{"formula": "BiB2O4F", "sg": "P32, no. 145", "case": "missing Bi atom", "xc": "HSE06", "transition level above valence band (+2/+1) [eV]": 0.91, "transition level below conduction band (+2/+1) [eV]": 5.04, "transition level above valence band (+1/0) [eV]": 1.58, "transition level below conduction band (+1/0) [eV]": 4.37, "transition level above valence band (0/-1) [eV]": 1.79, "transition level below conduction band (0/-1) [eV]": 4.16}
{"formula": "Bi6ZnO15P2", "sg": "C2, no. 5", "case": "missing Zn atom", "xc": "r²SCAN with HSE06 band edges", "transition level above valence band (+2/+1) [eV]": 1.38, "transition level below conduction band (+2/+1) [eV]": 2.68}
{"formula": "Sr2P2S6", "sg": "P21/c", "case": "interstitial H", "xc": "DD-RSH-CAM", "transition level above valence band (+1/-1) [eV]": 2.82, "transition level below conduction band (+1/-1) [eV]": 2.27}
{"formula": "wurtzite AlN", "sg": "P63mc", "case": "O on N's site next to interstitial H", "xc": "HSE06", "transition level above valence band (+2/0) [eV]": 2.44, "transition level below conduction band (+2/0) [eV]": 3.16}
{"formula": "SrCuSb", "sg": "P63/mmc", "case": "Mg on Cu's site", "xc": "r²SCAN+rVV10 with HSE06 band edges", "transition level above valence band (+1/0) [eV]": 0.37, "transition level below conduction band (+1/0) [eV]": 0.03}
{"formula": "Al2S3", "sg": "I41/amd", "case": "Ti on Al's site, site 16h at 0 0.02 0.67", "xc": "HSE06", "transition level above valence band (+1/0) [eV]": 0.89, "transition level below conduction band (+1/0) [eV]": 1.69, "transition level above valence band (0/-1) [eV]": 2.44, "transition level below conduction band (0/-1) [eV]": 0.15}
{"formula": "AlCuTe2", "sg": "I-42d, no. 122", "case": "substitutional Eu impurity at the Cu site", "xc": "r²SCAN+rVV10 with HSE06 band edges", "remark": "further charges may be stable", "transition level above valence band (+1/0) [eV]": 1.80, "transition level below conduction band (+1/0) [eV]": 0.46}
{"formula": "witherite (BaCO3)", "case": "substitutional Y impurity at the Ba site", "xc": "HSE06", "transition level above valence band (+1/-1) [eV]": 4.78, "transition level below conduction band (+1/-1) [eV]": 1.49}
{"formula": "Mg3N2", "sg": "Ia-3, no. 206", "case": "substitutional Al impurity at the Mg site", "xc": "HSE06", "transition level above valence band (+1/0) [eV]": 2.72, "transition level below conduction band (+1/0) [eV]": 0.03}
{"formula": "ScY2N3", "sg": "Immm, no. 71", "case": "missing N atom, 4j, frac. coords. 0.5 0 0.16", "xc": "r²SCAN with HSE06 band edges", "remark": "further charges may be stable; By its imaginary polar vibration the perfect crystal would distort at 0 K, and these numbers are for the undistorted form; Its formation energy is below zero at every Fermi level, so either the crystal takes up this defect in bulk, or a competing phase that would limit it isn't listed", "transition level above valence band (+3/+2) [eV]": 0.27, "transition level below conduction band (+3/+2) [eV]": 0.77}
{"formula": "PdNa2O2", "sg": "Immm, no. 71", "case": "substitutional Mg impurity at the Na site", "xc": "r²SCAN with HSE06 band edges", "remark": "further charges may be stable", "transition level above valence band (+1/0) [eV]": 2.00, "transition level below conduction band (+1/0) [eV]": 1.11}
{"formula": "half-Heusler PtTbSb", "case": "substitutional Ge impurity at the Sb site", "xc": "r²SCAN with HSE06 band edges", "remark": "4f levels left out", "transition level above valence band (0/-1) [eV]": 0.01, "transition level below conduction band (0/-1) [eV]": 0.80}